First-principles data

Within r2SCAN, SrCaZrPbO6 in R3, No. 146 (remark: without LO-TO splitting) is found to have a highest Γ-point phonon frequency of 710 cm^-1.

Within r2SCAN, CdZn3S2Te2 in Pm, No. 6 is found to have an electron effective mass m* of 0.15 m0.